formula & case & method & remark & result \\
\hline
antiparallel bilayer of ZrS2 on H-MoTe2 sliding from AbA BaC to AbA CbA stacking & stacking sequence read from the bottom up, capital letters denote anions, lattice-matched by strain & DFT-LDA & not checked against measurements; rough, as the gap is nearly or fully closed & change in the electrostatic potential step (vacuum above minus below) -61.5 mV; switchable 2D polarization (half the magnitude of the change in the vertical dipole per area) 0.272 pC/m; sliding barrier (out of AbA CbA stacking) 40.92 meV per unit cell; sliding barrier per area (out of AbA CbA stacking) 3.795 meV/Å²; sliding barrier (out of AbA BaC stacking) 6.08 meV per unit cell; peak interlayer shear stress (out of AbA CbA stacking) 787 MPa \\
antiparallel bilayer of GaSe-type AlTe on InSe sliding from AbbA BaaB to AbbA CbbC stacking & stacking sequence read from the bottom up, capital letters denote anions, lattice-matched by strain & HSE06-D3(BJ) on r2SCAN+rVV10 geometries & not checked against measurements & change in the electrostatic potential step (vacuum above minus below) 0.2 mV; switchable 2D polarization (half the magnitude of the change in the vertical dipole per area) 0.001 pC/m \\
bilayer InSe (parallel, AbbA BccB → AbbA CaaC sliding) & sites labeled bottom to top, uppercase for anions and lowercase for cations & HSE06-D3(BJ) on r2SCAN+rVV10 geometries & not checked against measurements & change in the electrostatic potential step (vacuum above minus below) -0.5 mV; switchable 2D polarization (half the magnitude of the change in the vertical dipole per area) 0.002 pC/m \\
parallel-aligned WSe2 bilayer undergoing in-plane interlayer translation from AbA BcB to AbA CaC registry & at 4 GPa vertical pressure, sites listed from the bottom up, capitals for anions & HSE06-D3(BJ) on r2SCAN+rVV10 geometries & not checked against measurements & change in the electrostatic potential step (vacuum above minus below) 184.8 mV; switchable 2D polarization (half the magnitude of the change in the vertical dipole per area) 0.818 pC/m \\
antiparallel bilayer of WSi2N4 on MoSi2N4 sliding from AbBcBbA BaAcAaB to AbBcBbA CbBaBbC stacking & stacking sequence read from the bottom up, capital letters denote anions, lattice-matched by strain & HSE06-D3(BJ) on r2SCAN+rVV10 geometries & not checked against measurements & change in the electrostatic potential step (vacuum above minus below) 0.3 mV; switchable 2D polarization (half the magnitude of the change in the vertical dipole per area) 0.001 pC/m \\
bilayer of α-In2Se3-type In2S3 (fourfold side down) sliding from AbBcA BaAcB to AbBcA CbBaC stacking & sites labeled bottom to top, uppercase for anions and lowercase for cations & optB86b-vdW & not checked against measurements; rough, as the gap is nearly or fully closed; a layer's own planes slip at some shifts, so it may keep its form only by symmetry & change in the electrostatic potential step (vacuum above minus below) -4.3 mV; switchable 2D polarization (half the magnitude of the change in the vertical dipole per area) 0.019 pC/m \\
180°-twisted (antiparallel) HfSe2 bilayer whose stacking slides from AbC AcB to AbC BaC & sites labeled bottom to top, uppercase for anions and lowercase for cations & r2SCAN+rVV10 & not checked against measurements & change in the electrostatic potential step (vacuum above minus below) -119.9 mV; switchable 2D polarization (half the magnitude of the change in the vertical dipole per area) 0.531 pC/m; interlayer binding energy 16.52 meV/Å²; sliding barrier 12.94 meV per unit cell; sliding barrier per area 1.064 meV/Å²; peak interlayer shear stress 247 MPa \\
parallel bilayer of boron phosphide on MoS2 sliding from AbA Bc to AbA Ca stacking & stacking sequence read from the bottom up, capital letters denote anions, lattice-matched by strain & HSE06-D3(BJ) on r2SCAN+rVV10 geometries & not checked against measurements; only one of the two stackings is stable, so it can't switch & change in the electrostatic potential step (vacuum above minus below) -35.4 mV; switchable 2D polarization (half the magnitude of the change in the vertical dipole per area) 0.157 pC/m \\
a bilayer of α-In2Se3 (fourfold side down) on α-In2Se3 (fourfold side up) sliding from AcBbA BcCaB to AcBbA CaAbC stacking & at +1% biaxial strain, sites lettered from the bottom, anions in capitals & HSE06-D3(BJ) on r2SCAN+rVV10 geometries & not checked against measurements; a layer's own planes slip at some shifts, so it may keep its form only by symmetry & change in the electrostatic potential step (vacuum above minus below) -12.5 mV; switchable 2D polarization (half the magnitude of the change in the vertical dipole per area) 0.055 pC/m \\
antiparallel bilayer of HfS2 on H-MoTe2 sliding from AbA BaC to AbA CbA stacking & stacking sequence read from the bottom up, capital letters denote anions, lattice-matched by strain & rev-vdW-DF2 & not checked against measurements; rough, as the gap is nearly or fully closed & change in the electrostatic potential step (vacuum above minus below) -31.3 mV; switchable 2D polarization (half the magnitude of the change in the vertical dipole per area) 0.139 pC/m \\
bilayer of WSSe (Se-W-S from the bottom) on MoSSe (S-Mo-Se from the bottom) sliding from AbA BaB to AbA CbC stacking & stacking sequence read from the bottom up, capital letters denote anions, lattice-matched by strain & HSE06-D3(BJ) on r2SCAN+rVV10 geometries & not checked against measurements & change in the electrostatic potential step (vacuum above minus below) -2.9 mV; switchable 2D polarization (half the magnitude of the change in the vertical dipole per area) 0.013 pC/m \\
180°-twisted (antiparallel) ZrSe2 bilayer whose stacking slides from AbC AcB to AbC BaC & in-plane lattice strained +4% along both axes, site letters run upward, cations lowercase and anions uppercase & HSE06-D3(BJ) on r2SCAN+rVV10 geometries & not checked against measurements & change in the electrostatic potential step (vacuum above minus below) -42.9 mV; switchable 2D polarization (half the magnitude of the change in the vertical dipole per area) 0.190 pC/m \\
parallel-aligned WS2 bilayer undergoing in-plane interlayer translation from AbA BcB to AbA CaC registry & at 8 GPa vertical pressure, sites listed from the bottom up, capitals for anions & HSE06-D3(BJ) on r2SCAN+rVV10 geometries & not checked against measurements & change in the electrostatic potential step (vacuum above minus below) 271.9 mV; switchable 2D polarization (half the magnitude of the change in the vertical dipole per area) 1.204 pC/m \\
180°-twisted (antiparallel) PtS2 bilayer whose stacking slides from AbC AcB to AbC BaC & sites labeled bottom to top, uppercase for anions and lowercase for cations & r2SCAN+rVV10 & not checked against measurements & change in the electrostatic potential step (vacuum above minus below) -191.3 mV; switchable 2D polarization (half the magnitude of the change in the vertical dipole per area) 0.847 pC/m; interlayer binding energy 19.62 meV/Å²; sliding barrier 22.38 meV per unit cell; sliding barrier per area 2.078 meV/Å²; peak interlayer shear stress 518 MPa \\
a parallel bilayer of MoSe2 sliding from AbA BcB to AbA CaC stacking & under a vertical pressure of 0.5 GPa, sites lettered from the bottom, anions in capitals & HSE06-D3(BJ) on r2SCAN+rVV10 geometries & not checked against measurements & change in the electrostatic potential step (vacuum above minus below) 107.0 mV; switchable 2D polarization (half the magnitude of the change in the vertical dipole per area) 0.474 pC/m \\
2L BN (parallel stacking, Ab Bc → Ab Ca sliding) & at 0.5 GPa vertical pressure, sites listed from the bottom up, capitals for anions & HSE06-D3(BJ) on r2SCAN+rVV10 geometries & not checked against measurements & change in the electrostatic potential step (vacuum above minus below) -246.7 mV; switchable 2D polarization (half the magnitude of the change in the vertical dipole per area) 1.092 pC/m \\